DFT results

PbSi5C6 [P-4m2] was studied in DFT-LDA (remark: doubtful), where its hole conductivity effective mass (directional harmonic mean) equals 0.851 m_e.
Within r2SCAN meta-GGA, HgZn2SSe2 [Imm2] is found to have a hole conductivity effective mass (directional harmonic mean) of 0.222 m_e.
NaInS2 [R3m] was studied in r2SCAN meta-GGA, where its hole conductivity effective mass (directional harmonic mean) equals 0.764 m_e.
LiYSe2 [P-3m1] was studied in DFT (PBEsol), where its hole conductivity effective mass (directional harmonic mean) equals 0.403 m_e, its Hill-averaged shear modulus GH equals 28.12 GPa, its VRH-averaged elastic modulus E equals 69.15 GPa, its elastic tensor component C11 equals 100.6 GPa and its elastic tensor component C12 equals 30.20 GPa.
Within WC, MgZnCd2Te4 [Pm] is found to have a hole conductivity effective mass (directional harmonic mean) of 0.237 m_e.
Within SCAN, titanium orthosilicate [F-43m] (remark: doubtful) is found to have a hole conductivity effective mass (directional harmonic mean) of 1.646 m_e.
InGa2P2As [I-4m2] was studied in vdW-DF3-opt2, where its hole conductivity effective mass (directional harmonic mean) equals 0.093 m_e.
Within HSEsol+SOC, CaGeF6 [R-3] (remark: doubtful) is found to have a hole conductivity effective mass (directional harmonic mean) of 7.417 m_e.
Ba3GeO5 [P-43m] was studied in rVV10 (remark: doubtful), where its hole conductivity effective mass (directional harmonic mean) equals 1.063 m_e.
ZnTl2SiSe4 [I-42m] was studied in SOGGA11 (remark: doubtful: it relaxed to a cell whose proportions differ from the given one's by over 8%), where its hole conductivity effective mass (directional harmonic mean) equals 3.702 m_e.
MgHgO2 [R-3m] was studied in r2SCAN meta-GGA, where its hole conductivity effective mass (directional harmonic mean) equals 1.337 m_e.
Zn5S2Se2Te [I-4m2] was studied in DFT (PBEsol) (remark: doubtful), where its hole conductivity effective mass (directional harmonic mean) equals 0.276 m_e.
Pb4SnTe5 [Immm] was studied in DFT (PBEsol) (remark: doubtful), where its hole conductivity effective mass (directional harmonic mean) equals 0.077 m_e.
Gd6TeO12 [R-3] was studied in HSEsol, where its hole conductivity effective mass (directional harmonic mean) equals 1.722 m_e, its Hill-averaged shear modulus GH equals 73.81 GPa, its VRH-averaged elastic modulus E equals 191.4 GPa, its elastic tensor component C11 equals 253.4 GPa, its elastic tensor component C12 equals 121.3 GPa and its elastic tensor component C13 equals 98.67 GPa.
Lu2VAsO8 [I-4m2] was studied in r2SCAN meta-GGA (remark: doubtful), where its hole conductivity effective mass (directional harmonic mean) equals 5.665 m_e.
CsKP2O4 [C2] was studied in DFT (PBEsol) (remark: doubtful), where its hole conductivity effective mass (directional harmonic mean) equals 4.250 m_e.
Within r²SCAN-L, GePtO4 [I4_1md] is found to have a hole conductivity effective mass (directional harmonic mean) of 1.931 m_e.
HgTl2PbCl4 [C2/m] was studied in r2SCAN meta-GGA, where its hole conductivity effective mass (directional harmonic mean) equals 0.562 m_e.
PbHg3TeSe3 [Cm] was studied in DFT (PBEsol) (remark: doubtful), where its hole conductivity effective mass (directional harmonic mean) equals 1.203 m_e.
ZnBeSi2As4 [I-4] was studied in PBEsol+D3, where its hole conductivity effective mass (directional harmonic mean) equals 0.205 m_e.
Within r2SCAN meta-GGA, MoTlOCl4 [C2] is found to have a hole conductivity effective mass (directional harmonic mean) of 1.098 m_e and a highest spin magnetic moment among all atomic sites of 0.467 Bohr magnetons.
Na3BaCa2P2Sb [Amm2] was studied in AM05, where its hole conductivity effective mass (directional harmonic mean) equals 0.388 m_e and its enthalpy of mixing ΔH_mix from the P-62m end members Na3Ba3P2Sb and Na3Ca3P2Sb equals 10.28 meV/atom.
Within DFT (PBEsol), Na2AgNbO4 [I-42m] is found to have a hole conductivity effective mass (directional harmonic mean) of 2.138 m_e, a Hill-averaged shear modulus GH of 14.28 GPa, a VRH-averaged elastic modulus E of 39.49 GPa, an elastic tensor component C11 of 66.52 GPa and an elastic tensor component C12 of 54.42 GPa.
MgCd4ZnSe6 [P3m1] was studied in GLLB-SC, where its hole conductivity effective mass (directional harmonic mean) equals 0.348 m_e.
Mg3ZnSe4 [Amm2] was studied in DFT (PBEsol), where its hole conductivity effective mass (directional harmonic mean) equals 0.790 m_e, its maximum zone-centre phonon frequency ω_max of the modelled cell equals 309.1 cm⁻¹ and its enthalpy of mixing ΔH_mix from the P42/mnm end members MgSe and ZnSe equals 11.21 meV/atom.
K4PdPtH4 [Cmmm] was studied in optB88-vdW (remark: doubtful), where its hole conductivity effective mass (directional harmonic mean) equals 0.472 m_e.
LaAlSeS [Pm] was studied in LDA (VWN) (remark: doubtful), where its hole conductivity effective mass (directional harmonic mean) equals 1.107 m_e.
Within r2SCAN meta-GGA, CaAl2S4 [I422] is found to have a hole conductivity effective mass (directional harmonic mean) of 1.146 m_e.
Within WC, Mg4CdO5 [I4/m] (remark: doubtful) is found to have a hole conductivity effective mass (directional harmonic mean) of 1.587 m_e.
Within r²SCAN+D3(BJ), BaSrZn4O6 [C2/m] (remark: doubtful) is found to have a hole conductivity effective mass (directional harmonic mean) of 1.000 m_e.
Ba2SrPbSe4 [P2/m] was studied in TASK (remark: doubtful), where its hole conductivity effective mass (directional harmonic mean) equals 0.670 m_e.
NaAgF6 [R-3] was studied in v2-sregTM (remark: doubtful), where its hole conductivity effective mass (directional harmonic mean) equals 3.927 m_e.